Relaxed structures from a DFT study of these cases:
- S on N's site with added H near the interface of SiO2 on the polar faces of GaN
- S on N's site near the interface of SiO2 on the polar faces of GaN

They can include metastable forms and reference structures, such as a clean host or a free molecule. Learned potentials proposed many of the starting structures, and made any amorphous part.

A periodic cell (Ga79H6N74O73SSi33, charge +3), relaxed in r2SCAN:
266
Lattice="11.4786 0 0 -0.4415 11.4701 0 0.483 -0.349 25.1699" pbc="T T T"
N 2.301 8.859 0.421
N 8.454 7.216 0.503
N 4.592 11.125 0.595
N 9.38 4.195 0.692
N 6.246 4.9 0.734
N 3.218 5.746 0.7
N 0.117 6.493 0.688
N 5.404 8.028 0.663
N 1.888 0.473 0.835
N 1.012 3.478 0.834
N 10.707 9.577 0.811
N 7.719 10.373 0.835
N 10.317 1.194 0.888
N 7.193 1.935 0.871
N 4.099 2.731 0.94
Ga 8.016 5.448 1.247
Ga 1.873 7.076 1.241
Ga 10.255 7.749 1.217
Ga 4.066 9.359 1.201
Ga 3.713 0.891 1.336
Ga 11.129 4.754 1.327
Ga 4.988 6.228 1.346
Ga 7.19 8.569 1.295
Ga 1.025 10.102 1.3
Ga 6.756 0.125 1.373
Ga 8.976 2.435 1.401
Ga 2.759 4.01 1.422
Ga 0.563 1.715 1.481
Ga 5.872 3.192 1.485
Ga 9.453 10.899 1.478
N 1.896 7.055 3.239
N 10.264 7.788 3.216
N 4.092 9.326 3.213
N 6.751 0.132 3.338
N 3.679 0.897 3.322
N 11.164 4.732 3.295
N 8.06 5.502 3.256
N 4.974 6.273 3.291
N 7.18 8.556 3.256
N 1.025 10.079 3.27
N 0.584 1.685 3.41
N 8.952 2.429 3.362
N 5.864 3.186 3.405
N 2.772 3.986 3.361
N 9.419 10.85 3.408
Ga 9.401 4.223 3.896
Ga 6.285 4.994 3.914
Ga 3.21 5.781 3.936
Ga 0.12 6.531 3.884
Ga 8.515 7.299 3.87
Ga 5.414 8.06 3.911
Ga 2.35 8.823 3.918
Ga 10.749 9.549 3.93
Ga 1.914 0.382 3.953
Ga 10.293 1.17 4.012
Ga 7.192 1.908 3.995
Ga 4.085 2.68 3.989
Ga 1.007 3.478 3.983
Ga 7.636 10.327 3.959
Ga 4.545 11.085 3.95
N 8.519 7.319 5.842
N 1.901 0.384 5.913
N 7.181 1.928 5.943
N 4.084 2.692 5.948
N 1.009 3.461 5.926
N 9.407 4.22 5.86
N 6.274 4.997 5.872
N 3.227 5.765 5.897
N 0.125 6.521 5.875
N 5.434 8.047 5.9
N 2.357 8.828 5.891
N 10.757 9.561 5.892
N 7.639 10.333 5.923
N 4.553 11.09 5.921
N 10.296 1.163 5.965
Ga 8.065 5.514 6.266
Ga 8.95 2.445 6.532
Ga 11.163 4.731 6.521
Ga 1.901 7.045 6.497
Ga 10.278 7.803 6.525
Ga 9.421 10.82 6.541
Ga 6.758 0.139 6.567
Ga 3.656 0.889 6.551
Ga 0.603 1.671 6.566
Ga 5.858 3.218 6.552
Ga 2.76 3.992 6.551
Ga 4.98 6.275 6.567
Ga 7.191 8.562 6.565
Ga 4.118 9.314 6.571
Ga 1.023 10.087 6.569
N 1.91 7.05 8.44
N 6.765 0.159 8.529
N 3.647 0.876 8.508
N 0.624 1.659 8.532
N 8.948 2.399 8.47
N 5.821 3.198 8.511
N 2.746 3.999 8.508
N 11.205 4.693 8.484
N 10.3 7.83 8.492
N 7.191 8.606 8.544
N 9.447 10.789 8.499
S 8.026 5.505 8.551
N 4.945 6.276 8.555
N 4.141 9.307 8.552
N 1.041 10.096 8.552
Ga 10.3 1.123 9.035
Ga 0.15 6.52 9.021
Ga 4.04 2.676 9.078
Ga 2.351 8.801 9.145
Ga 4.557 11.123 9.141
Ga 1.924 0.387 9.248
Ga 7.171 1.951 9.162
Ga 1.031 3.432 9.21
Ga 9.58 4.021 9.24
Ga 3.167 5.781 9.176
Ga 5.467 8.028 9.233
Ga 10.793 9.565 9.227
Ga 7.671 10.39 9.187
Ga 8.588 7.552 9.32
Ga 5.991 4.897 9.388
N 10.248 1.178 10.912
N 0.235 6.515 10.892
N 4.008 2.743 10.966
N 7.139 1.956 11.108
N 9.403 4.179 11.134
N 3.24 5.754 11.123
N 2.39 8.796 11.101
N 7.753 10.364 11.136
N 4.55 11.146 11.122
N 0.926 3.42 11.247
N 8.537 7.297 11.236
N 5.497 8.042 11.249
N 1.942 0.403 11.3
N 6.197 4.933 11.329
N 10.807 9.483 11.264
Ga 4.146 9.343 11.518
Ga 6.811 0.155 11.736
Ga 8.932 2.387 11.729
Ga 11.146 4.841 11.682
Ga 9.548 10.903 11.719
Ga 3.759 1.031 11.779
Ga 0.441 1.553 11.757
Ga 5.729 3.082 11.814
Ga 2.745 3.979 11.8
Ga 8.031 5.446 11.775
Ga 1.91 7.012 11.763
Ga 10.38 7.599 11.755
Ga 7.267 8.629 11.946
Ga 1.105 10.04 11.936
Ga 4.92 6.28 12.02
O 10.663 6.068 13.097
O 10.971 0.33 13.21
O 4.88 2.015 13.233
H 2.804 3.951 13.335
H 1.735 6.911 13.297
O 8.914 1.945 13.472
O 6.206 11.268 13.464
O 8.203 5.316 13.554
O 7.401 8.912 13.728
O 1.457 9.751 13.67
O 4.821 6.395 13.823
Si 9.827 0.905 14.301
Si 9.611 5.581 14.276
Si 7.077 10.335 14.452
Si 4.957 2.412 14.847
O 8.513 11.084 14.766
O 6.05 3.631 14.876
O 10.15 4.226 14.937
O 3.113 8.051 14.892
Si 2.372 9.494 14.962
O 3.556 10.616 14.951
Si 3.917 6.667 15.14
O 3.496 2.897 15.334
O 2.807 5.46 15.263
O 9.626 6.824 15.3
O 10.58 1.668 15.5
O 0.976 3.488 15.684
O 6.095 10.225 15.743
O 5.428 1.181 15.761
Si 2.481 4.012 15.932
Si 10.886 3.201 15.954
O 7.357 5.849 16.021
Si 4.726 11.061 15.997
Si 6.769 4.321 16.172
O 1.524 9.582 16.312
Si 8.506 6.949 16.455
O 4.744 6.783 16.557
O 7.899 3.304 16.704
O 8.174 8.528 16.655
O 10.485 9.876 16.851
O 5.604 4.45 17.297
O 10.34 3.375 17.479
O 2.628 4.17 17.504
Si 0.471 9.597 17.517
Si 9.007 9.655 17.493
O 4.197 10.786 17.495
O 8.093 10.978 17.676
Si 5.259 5.935 17.877
O 9.103 6.473 17.878
Si 8.809 3.211 18.058
O 0.511 8.167 18.294
O 0.885 10.792 18.546
O 6.593 6.437 18.689
O 8.571 1.822 18.824
Si 2.731 4.891 18.93
O 4.056 5.831 18.945
Si 4.858 -0.164 19.015
Si 7.991 0.325 18.984
O 9.366 9.2 19.014
O 6.396 0.302 19.12
O 8.335 4.365 19.101
Si 8.124 5.973 19.075
O 1.444 5.818 19.218
O 3.956 1.166 19.258
Si 0.976 7.319 19.596
O 2.878 3.661 19.945
O 4.023 10.08 20.028
Si 1.16 -0.131 20.069
O 2.251 8.072 20.247
O 1.598 1.416 20.268
Si 3.078 2.099 20.256
O 8.114 11.082 20.335
Si 9.4 10.11 20.364
O 8.586 6.62 20.473
O 10.668 11.101 20.509
O 11.222 7.164 20.657
Si 2.853 9.404 20.934
O 1.672 10.5 21.071
Si 9.757 7.38 21.293
O 9.436 8.959 21.488
O 3.902 2.176 21.651
O 5.441 0.091 22.3
O 3.247 8.977 22.471
Si 4.802 1.489 22.765
O 9.678 6.768 22.828
O 5.713 8.965 23.381
O 6 2.287 23.537
O 4.925 4.468 23.486
O 11.078 4.566 23.527
O 2.324 5.02 23.546
O 1.134 7.637 23.48
O 9.754 2.217 23.631
O 8.383 4.433 23.615
O 6.971 6.549 23.644
O 1.128 1.207 23.724
O 7.782 -0.237 23.799
O 4.284 6.895 23.765
O 8.282 8.634 23.838
Si 2.277 8.71 23.758
O 9.912 10.646 23.816
Ga 5.599 10.698 23.774
O 3.719 0.963 23.914
Ga 6.628 4.074 23.941
Ga 0.759 5.895 23.881
Si 8.53 7.051 23.925
O 1.59 10.19 23.881
Si 9.799 3.763 24.028
Ga 10.861 0.889 24.065
Si 3.765 5.379 24.072
Si 5.735 7.561 24.058
Si 2.3 0.267 24.239
Si 8.442 10.173 24.227
H 7.664 1.541 25.014
H 1.506 3.073 24.979
H 11.136 9.36 24.964
H 4.65 2.408 25.094

A periodic cell (Ga79H6N74O73SSi33, net moment 1 μB), relaxed in r2SCAN:
266
Lattice="11.4786 0 0 -0.4415 11.4701 0 0.483 -0.349 25.1699" pbc="T T T"
N 2.302 8.853 0.419
N 8.458 7.206 0.497
N 4.595 11.117 0.584
N 9.383 4.185 0.682
N 6.248 4.886 0.728
N 3.219 5.738 0.691
N 0.12 6.484 0.687
N 5.409 8.019 0.659
N 1.889 0.466 0.83
N 1.014 3.47 0.825
N 10.711 9.57 0.803
N 7.723 10.365 0.826
N 10.32 1.188 0.883
N 7.197 1.926 0.867
N 4.106 2.725 0.942
Ga 8.015 5.435 1.244
Ga 1.879 7.067 1.245
Ga 10.26 7.741 1.223
Ga 4.071 9.352 1.2
Ga 3.718 0.885 1.332
Ga 11.131 4.743 1.329
Ga 4.992 6.212 1.34
Ga 7.193 8.56 1.296
Ga 1.029 10.095 1.301
Ga 6.757 0.118 1.37
Ga 8.977 2.425 1.404
Ga 2.764 4.001 1.419
Ga 0.566 1.707 1.483
Ga 5.877 3.181 1.49
Ga 9.457 10.892 1.478
N 8.061 5.497 3.246
N 1.896 7.048 3.23
N 10.264 7.782 3.211
N 7.182 8.549 3.248
N 4.092 9.319 3.202
N 6.752 0.126 3.33
N 3.679 0.89 3.312
N 11.163 4.725 3.288
N 4.975 6.266 3.279
N 1.025 10.073 3.262
N 0.585 1.679 3.403
N 8.952 2.424 3.357
N 5.865 3.18 3.404
N 2.771 3.979 3.352
N 9.42 10.844 3.401
Ga 9.399 4.219 3.898
Ga 6.285 4.99 3.914
Ga 3.211 5.774 3.935
Ga 0.121 6.524 3.886
Ga 8.514 7.292 3.871
Ga 5.413 8.052 3.907
Ga 2.35 8.817 3.915
Ga 10.749 9.544 3.932
Ga 4.545 11.08 3.946
Ga 1.915 0.377 3.952
Ga 10.293 1.166 4.011
Ga 7.191 1.903 3.996
Ga 4.083 2.675 3.987
Ga 1.007 3.472 3.983
Ga 7.635 10.322 3.958
N 8.517 7.313 5.837
N 1.9 0.377 5.904
N 7.179 1.924 5.938
N 4.081 2.686 5.938
N 1.006 3.456 5.916
N 9.404 4.216 5.854
N 6.274 4.993 5.864
N 3.227 5.76 5.883
N 0.123 6.517 5.867
N 5.435 8.041 5.881
N 2.356 8.823 5.874
N 10.756 9.556 5.885
N 7.639 10.328 5.914
N 4.552 11.085 5.905
N 10.294 1.158 5.958
Ga 8.063 5.509 6.271
Ga 8.948 2.439 6.531
Ga 11.164 4.725 6.521
Ga 1.906 7.04 6.501
Ga 10.279 7.796 6.527
Ga 9.421 10.812 6.54
Ga 6.753 0.131 6.567
Ga 3.658 0.88 6.551
Ga 0.604 1.665 6.562
Ga 5.854 3.214 6.551
Ga 2.759 3.988 6.55
Ga 4.979 6.272 6.57
Ga 7.186 8.555 6.566
Ga 4.118 9.306 6.567
Ga 1.028 10.076 6.569
N 1.908 7.051 8.425
N 6.758 0.155 8.517
N 3.645 0.868 8.497
N 0.618 1.655 8.523
N 8.944 2.397 8.464
N 5.815 3.201 8.505
N 2.742 3.995 8.493
N 11.198 4.692 8.473
N 4.941 6.28 8.536
N 10.293 7.827 8.488
N 7.183 8.604 8.534
N 4.139 9.301 8.515
N 1.043 10.087 8.539
N 9.447 10.785 8.492
S 8.019 5.504 8.55
Ga 10.295 1.12 9.03
Ga 0.158 6.521 9.023
Ga 4.031 2.67 9.074
Ga 1.921 0.376 9.234
Ga 7.16 1.947 9.154
Ga 1.029 3.433 9.202
Ga 9.577 4.023 9.235
Ga 3.165 5.783 9.181
Ga 2.373 8.797 9.175
Ga 10.799 9.561 9.222
Ga 7.663 10.387 9.174
Ga 4.546 11.089 9.163
Ga 8.578 7.556 9.319
Ga 5.441 8.042 9.263
Ga 5.973 4.907 9.387
N 10.24 1.173 10.908
N 0.225 6.507 10.885
N 3.994 2.743 10.959
N 7.138 1.96 11.097
N 9.394 4.178 11.129
N 3.232 5.755 11.102
N 2.394 8.79 11.083
N 7.746 10.364 11.119
N 4.55 11.136 11.099
N 0.917 3.415 11.224
N 8.538 7.297 11.238
N 5.502 8.029 11.221
N 1.932 0.392 11.284
N 6.187 4.932 11.329
N 10.805 9.485 11.257
Ga 6.781 0.144 11.698
Ga 3.763 1.007 11.725
Ga 0.445 1.552 11.726
Ga 8.924 2.384 11.719
Ga 11.145 4.84 11.662
Ga 10.388 7.599 11.731
Ga 9.542 10.892 11.705
Ga 5.717 3.081 11.793
Ga 2.739 3.993 11.808
Ga 8.021 5.448 11.767
Ga 1.918 7.022 11.784
Ga 7.234 8.627 11.92
Ga 4.129 9.337 11.892
Ga 1.136 10.006 11.92
Ga 4.9 6.309 12.002
O 10.656 6.043 13.098
O 10.957 0.323 13.209
O 4.879 2.048 13.235
H 2.746 3.954 13.333
H 1.698 6.91 13.292
O 6.725 -0.06 13.463
O 8.961 2.006 13.482
O 8.19 5.319 13.556
O 7.413 8.984 13.698
O 1.413 9.756 13.689
O 4.779 6.397 13.825
Si 9.838 0.927 14.295
Si 9.601 5.587 14.266
Si 7.081 10.401 14.421
Si 4.953 2.433 14.836
O 8.515 11.13 14.813
O 6.054 3.646 14.892
O 10.119 4.257 14.998
O 3.119 8.087 14.996
Si 2.361 9.515 14.958
O 3.509 10.678 14.989
Si 3.913 6.694 15.158
O 3.5 2.921 15.346
O 9.61 6.845 15.285
O 2.811 5.496 15.357
O 10.605 1.685 15.5
O 0.972 3.529 15.703
O 6.081 10.258 15.703
O 5.423 1.214 15.773
Si 10.89 3.216 15.963
Si 2.489 4.031 15.954
O 7.369 5.841 16.042
Si 4.718 11.092 15.988
Si 6.772 4.316 16.185
O 1.503 9.623 16.316
Si 8.508 6.954 16.452
O 4.785 6.793 16.566
O 7.898 3.294 16.726
O 8.163 8.527 16.676
O 10.466 9.898 16.87
O 5.62 4.445 17.324
O 10.346 3.359 17.5
O 2.631 4.095 17.541
Si 0.464 9.622 17.517
Si 8.99 9.664 17.503
O 4.235 10.808 17.505
O 8.063 10.977 17.704
Si 5.264 5.937 17.877
O 9.111 6.475 17.877
Si 8.815 3.206 18.07
O 0.502 8.189 18.3
O 0.874 10.817 18.553
O 6.597 6.436 18.704
O 8.573 1.823 18.852
Si 2.736 4.871 18.935
O 4.058 5.816 18.942
Si 4.858 -0.155 19.029
Si 7.984 0.329 19.017
O 9.355 9.21 19.024
O 8.349 4.368 19.111
Si 8.131 5.977 19.073
O 6.394 0.318 19.177
O 1.447 5.817 19.186
O 3.952 1.173 19.271
Si 0.982 7.316 19.581
O 2.869 3.672 19.992
O 4.011 10.068 20.011
Si 1.169 -0.127 20.084
O 2.262 8.057 20.231
O 1.623 1.411 20.316
Si 3.102 2.11 20.297
Si 9.411 10.114 20.376
O 8.121 11.082 20.36
O 8.596 6.63 20.467
O 10.67 11.117 20.514
O 11.231 7.147 20.646
Si 2.858 9.387 20.936
O 1.662 10.468 21.067
Si 9.772 7.373 21.296
O 9.472 8.956 21.488
O 3.962 2.194 21.662
O 5.361 0.035 22.309
O 3.248 8.938 22.457
Si 4.84 1.47 22.787
O 9.677 6.754 22.82
O 5.739 8.953 23.372
O 4.925 4.465 23.485
O 11.07 4.577 23.519
O 2.331 5.037 23.53
O 1.125 7.643 23.485
O 6.055 2.232 23.557
O 9.78 2.219 23.602
O 8.37 4.411 23.614
O 6.979 6.555 23.633
O 1.129 1.188 23.707
O 7.793 -0.252 23.779
O 4.279 6.905 23.774
O 8.317 8.629 23.826
Si 2.289 8.699 23.762
O 9.918 10.645 23.803
Ga 5.606 10.691 23.754
O 3.708 1.017 23.931
Ga 6.609 4 23.943
Ga 0.766 5.894 23.894
Si 8.533 7.044 23.926
O 1.632 10.194 23.864
Si 9.797 3.76 24.025
Ga 10.865 0.885 24.077
Si 3.778 5.378 24.063
Si 5.739 7.555 24.057
Si 2.315 0.273 24.239
Si 8.45 10.167 24.224
H 7.65 1.537 25.01
H 1.511 3.062 24.971
H 11.14 9.349 24.957
H 4.661 2.399 25.097

A periodic cell (Ga79H6N74O73SSi33, charge +1), relaxed in r2SCAN:
266
Lattice="11.4786 0 0 -0.4415 11.4701 0 0.483 -0.349 25.1699" pbc="T T T"
N 2.303 8.855 0.427
N 8.458 7.208 0.503
N 4.595 11.119 0.592
N 9.383 4.187 0.691
N 6.247 4.889 0.737
N 3.219 5.741 0.7
N 0.121 6.488 0.694
N 5.408 8.022 0.667
N 1.889 0.468 0.838
N 1.014 3.472 0.831
N 10.711 9.572 0.81
N 7.723 10.367 0.834
N 10.32 1.19 0.89
N 7.196 1.928 0.875
N 4.105 2.728 0.951
Ga 8.014 5.437 1.244
Ga 1.879 7.07 1.246
Ga 10.259 7.744 1.221
Ga 4.072 9.355 1.201
Ga 3.719 0.887 1.333
Ga 11.131 4.746 1.329
Ga 4.991 6.216 1.343
Ga 7.193 8.562 1.296
Ga 1.03 10.097 1.302
Ga 6.756 0.119 1.37
Ga 8.977 2.427 1.405
Ga 2.764 4.005 1.421
Ga 0.566 1.71 1.484
Ga 5.877 3.183 1.493
Ga 9.456 10.895 1.479
N 1.895 7.052 3.24
N 10.263 7.786 3.217
N 4.092 9.322 3.213
N 6.751 0.128 3.338
N 3.678 0.893 3.322
N 11.162 4.729 3.293
N 8.06 5.5 3.254
N 4.974 6.27 3.289
N 7.18 8.553 3.256
N 1.024 10.076 3.271
N 0.584 1.682 3.41
N 8.951 2.426 3.364
N 5.864 3.182 3.411
N 2.77 3.983 3.359
N 9.419 10.847 3.409
Ga 9.399 4.221 3.894
Ga 6.284 4.993 3.911
Ga 3.21 5.777 3.934
Ga 0.12 6.527 3.883
Ga 8.514 7.296 3.868
Ga 5.412 8.056 3.907
Ga 2.349 8.821 3.917
Ga 10.748 9.547 3.93
Ga 4.544 11.083 3.947
Ga 1.913 0.381 3.95
Ga 10.292 1.169 4.009
Ga 7.191 1.906 3.994
Ga 4.082 2.679 3.985
Ga 1.006 3.476 3.981
Ga 7.635 10.326 3.956
N 8.516 7.318 5.842
N 1.898 0.382 5.911
N 7.178 1.927 5.944
N 4.08 2.691 5.945
N 1.005 3.46 5.921
N 9.403 4.22 5.858
N 6.273 4.996 5.869
N 3.225 5.765 5.891
N 0.121 6.521 5.873
N 5.432 8.047 5.896
N 2.355 8.828 5.889
N 10.754 9.561 5.892
N 7.637 10.332 5.923
N 4.551 11.089 5.921
N 10.292 1.162 5.965
Ga 8.062 5.512 6.261
Ga 3.654 0.888 6.545
Ga 8.947 2.444 6.527
Ga 5.853 3.217 6.546
Ga 2.757 3.992 6.547
Ga 11.162 4.729 6.517
Ga 1.902 7.041 6.496
Ga 10.278 7.8 6.522
Ga 9.42 10.818 6.537
Ga 6.756 0.137 6.562
Ga 0.602 1.67 6.558
Ga 4.978 6.273 6.562
Ga 7.189 8.559 6.56
Ga 4.116 9.311 6.567
Ga 1.023 10.083 6.564
N 1.904 7.052 8.43
N 6.759 0.162 8.528
N 3.641 0.879 8.504
N 0.618 1.66 8.527
N 8.941 2.401 8.468
N 5.814 3.202 8.508
N 2.74 4.003 8.498
N 11.197 4.695 8.475
S 8.018 5.508 8.55
N 4.941 6.281 8.544
N 10.293 7.832 8.491
N 7.186 8.608 8.543
N 4.135 9.309 8.549
N 1.036 10.096 8.549
N 9.442 10.79 8.498
Ga 10.295 1.127 9.027
Ga 0.15 6.52 9.02
Ga 4.029 2.683 9.073
Ga 2.343 8.795 9.145
Ga 4.549 11.124 9.133
Ga 1.917 0.388 9.236
Ga 7.163 1.957 9.154
Ga 1.026 3.438 9.199
Ga 9.575 4.027 9.232
Ga 3.162 5.785 9.182
Ga 5.459 8.028 9.224
Ga 10.789 9.566 9.221
Ga 7.665 10.392 9.18
Ga 8.583 7.554 9.317
Ga 5.979 4.904 9.381
N 10.24 1.18 10.907
N 0.223 6.517 10.884
N 3.997 2.75 10.961
N 7.13 1.961 11.104
N 9.39 4.182 11.128
N 3.228 5.765 11.108
N 2.379 8.797 11.095
N 7.746 10.369 11.132
N 4.542 11.149 11.121
N 0.915 3.424 11.229
N 8.528 7.303 11.238
N 5.49 8.046 11.248
N 1.934 0.403 11.294
N 6.186 4.94 11.326
N 10.802 9.486 11.265
Ga 4.13 9.341 11.5
Ga 6.802 0.158 11.725
Ga 0.44 1.565 11.731
Ga 8.924 2.391 11.718
Ga 11.14 4.845 11.664
Ga 10.38 7.597 11.741
Ga 9.546 10.904 11.708
Ga 3.747 1.038 11.761
Ga 5.715 3.089 11.8
Ga 2.734 3.995 11.812
Ga 8.021 5.449 11.769
Ga 1.901 7.003 11.799
Ga 7.258 8.635 11.94
Ga 1.107 10.035 11.933
Ga 4.893 6.282 12.015
O 10.643 6.057 13.089
O 10.964 0.33 13.206
O 4.874 2.031 13.234
H 2.765 3.959 13.335
H 1.685 6.937 13.306
O 6.659 -0.156 13.466
O 8.927 1.97 13.47
O 8.184 5.321 13.554
O 7.396 8.94 13.724
O 1.472 9.773 13.674
O 4.8 6.394 13.825
Si 9.831 0.919 14.291
Si 9.597 5.585 14.266
Si 7.074 10.365 14.442
Si 4.952 2.432 14.842
O 8.511 11.109 14.777
O 6.053 3.644 14.876
O 3.155 8.092 14.928
O 10.126 4.24 14.958
Si 2.386 9.514 14.964
O 3.552 10.659 14.961
Si 3.924 6.689 15.157
O 3.498 2.922 15.341
O 2.815 5.497 15.341
O 9.619 6.835 15.29
O 10.594 1.682 15.49
O 0.973 3.526 15.685
O 6.097 10.253 15.74
O 5.431 1.211 15.768
Si 10.889 3.215 15.95
Si 2.486 4.034 15.951
O 7.368 5.848 16.029
Si 4.73 11.091 16
Si 6.771 4.323 16.173
O 1.532 9.602 16.315
Si 8.511 6.953 16.454
O 4.781 6.805 16.563
O 7.896 3.301 16.711
O 8.181 8.531 16.666
O 10.494 9.882 16.856
O 5.61 4.453 17.301
O 10.342 3.37 17.481
O 2.62 4.108 17.534
Si 0.485 9.608 17.52
Si 9.018 9.66 17.498
O 4.208 10.812 17.5
O 8.103 10.981 17.685
Si 5.263 5.941 17.875
O 9.111 6.473 17.876
Si 8.811 3.21 18.058
O 0.521 8.175 18.297
O 0.892 10.806 18.55
O 6.598 6.435 18.695
O 8.572 1.824 18.832
Si 2.737 4.87 18.938
O 4.056 5.82 18.934
Si 4.865 -0.166 19.03
Si 8.001 0.323 18.997
O 9.379 9.207 19.019
O 6.409 0.288 19.138
O 8.345 4.367 19.102
Si 8.131 5.976 19.074
O 1.448 5.81 19.202
O 3.976 1.169 19.287
Si 0.987 7.311 19.591
O 2.889 3.667 19.982
O 4.024 10.056 20.009
Si 1.183 -0.13 20.081
O 2.265 8.055 20.24
O 1.632 1.41 20.303
Si 3.112 2.106 20.301
O 8.135 11.083 20.343
Si 9.422 10.113 20.372
O 8.595 6.628 20.466
O 10.685 11.11 20.511
O 11.229 7.151 20.648
Si 2.868 9.385 20.94
O 1.679 10.473 21.068
Si 9.77 7.374 21.298
O 9.465 8.956 21.486
O 3.954 2.197 21.676
O 5.363 0.042 22.309
O 3.253 8.941 22.464
Si 4.84 1.473 22.794
O 9.675 6.754 22.821
O 5.74 8.956 23.38
O 4.926 4.468 23.493
O 11.071 4.579 23.53
O 2.33 5.036 23.539
O 1.127 7.645 23.491
O 6.054 2.234 23.569
O 9.776 2.22 23.614
O 8.371 4.418 23.627
O 6.977 6.556 23.64
O 1.131 1.192 23.718
O 7.793 -0.249 23.789
O 4.277 6.909 23.783
O 8.318 8.63 23.834
Si 2.291 8.701 23.765
O 9.92 10.645 23.812
Ga 5.607 10.695 23.752
O 3.714 1.012 23.943
Ga 6.609 4.003 23.945
Ga 0.766 5.896 23.896
Si 8.532 7.044 23.928
O 1.631 10.194 23.872
Si 9.797 3.762 24.031
Ga 10.865 0.887 24.078
Si 3.778 5.38 24.068
Si 5.738 7.557 24.062
Si 2.317 0.274 24.244
Si 8.451 10.168 24.228
H 7.648 1.539 25.018
H 1.512 3.063 24.977
H 11.141 9.353 24.964
H 4.66 2.4 25.105
